According to r2SCAN+D3(BJ)-ATM, ordered Al0.5Ga0.5O [Imm2] (remark: doubtful: the cell and its end members may not have kept one structure) has a ΔH_mix relative to GaO (Immm) and AlO (Immm) of -56.83 meV per atom.